Computed values

compound  space group  case  method  remark  result
Ba2CdPoO6  Fm-3m  N substituting for O, 1 in 24  HSE  -  calculated max. energy gap near EF 0.356 eV; calculated energy separation between the highest filled and lowest empty states 0.356 eV; total spin moment ms of the cell 1 μB; largest single-site spin moment (m_max) 0.605 μB
orthorhombic CoPd₂Ni  No. 65  Pt-on-Ni substitution, 1 in 8  GGA-PBEsol  -  unit-cell edge length a 5.317 Å; cell parameter along the b axis 7.278 Å; c lattice constant 2.652 Å; mean dopant-site bond length (CN = 12) 2.664 Å; relative change in volume per atom 1.274 %
Ta3W4Mo  P4/mmm  (110) surface, 11.3 Å film  PET-OMAD-S (machine-learned potential)  -  surface energy per unit area 3.16 J m⁻²
trigonal MgZn₅S₅Te  No. 156  neutral Zn-on-Mg antisite, 48-atom cell, from the pure elements  GGA-PBEsol  -  formation energy 1.12 eV
trigonal Sc₃MnAl₃Si₂  No. 157  -  r²SCAN  not the ground state  unit-cell edge length a 6.605 Å; c lattice constant 4.037 Å
rhombohedral ZnSnF₆(101̄0)  No. 148  7.6 Å film  HSE  -  ionization potential (IP) 10.05 eV
monoclinic Sc₃Pd₇(100)  No. 12  14.1 Å film  BEEF-vdW  -  average DOS within approximately ±0.2 eV of the Fermi level 0.385 states/eV per atom
orthorhombic Sr₂TaNO₃  No. 63  -  SevenNet-0 (machine-learned potential)  -  E_f -2.57 eV atom⁻¹
YSc2Ga3N6  C2/m  Al substituting for Ga (site 1 of 2), 1 in 9  HSE  -  calculated max. energy gap near EF 2.540 eV; calculated energy separation between the highest filled and lowest empty states 2.540 eV
tetragonal In₇AsSb₆  No. 119  Hg-on-In substitution (site 2 of 4), 1 in 14  HSE  -  calculated energy separation between the highest filled and lowest empty states 0.000 eV
monoclinic Al₈P₃As₄Sb  No. 6  neutral Al-on-Sb antisite, 64-atom cell  HSE  -  mean outward displacement of first-shell atoms from the defect site -0.087 Å; largest displacement of a host atom 0.468 Å
monoclinic Pd₂Te₂SeS(100)  No. 4  6.1 Å film  BEEF-vdW  -  ionization potential (IP) 5.20 eV
monoclinic ZrS₂Br₂  No. 12  -  HISS  -  calculated smallest direct gap 2.795 eV
orthorhombic Hf₃AlN  No. 63  Cd-on-Al substitution, 1 in 6  HSE  doubtful: it includes the strain energy of another functional's geometry  substitutional energy 1.18 eV
rhombohedral CoI₃  No. 148  two-dimensional crystal, 3 layers  TM  doubtful  effective mass of electrons 6.42 m₀
monoclinic Cs₄IrO₄  No. 12  -  r²SCAN  -  V/N 24.8 Å³ per atom
rhombohedral Sn₂HfSiO₆  No. 146  two-dimensional crystal, 2 layers  HSE  doubtful  ionization potential (IP) 5.31 eV
rhombohedral YZrN₂(112̄0)  No. 166  13.2 Å film  GGA-PBEsol  -  average DOS within approximately ±0.2 eV of the Fermi level 0.295 states/eV per atom
orthorhombic TaMoSi  No. 62  -  GGA-PBEsol  -  average DOS within approximately ±0.4 eV of the Fermi level 0.664 states/eV per atom
UCu2P2O10  C2/m  -  HSE  doubtful  calculated max. energy gap near EF 3.819 eV
Fe5Co6Al  Immm  -  r²SCAN  -  E_f -0.29 eV atom⁻¹
Ag2TeS  Cmc21  -  r²SCAN  -  average DOS within approximately ±0.2 eV of the Fermi level 0.102 states/eV per atom
rhombohedral Nb₃Mo₃PtAl  No. 146  Hg-on-Al substitution, 1 in 4  r²SCAN  -  average DOS within approximately ±0.4 eV of the Fermi level 0.995 states/eV per atom
LaSn  P21/m  -  GGA-PBEsol  -  ΘD (elastic) 229.1 K